CsH3Se10Si4 [P1] by r2SCAN+rVV10 => crystallographic density Dx 3.38 g/cm^3, energy above the lowest-energy combination of other phases 12 meV/atom, cohesive energy 3.50 eV/atom
Bi2MoO6 [Aea2] by DFT-r2SCAN => enthalpy of formation -1.7 eV/atom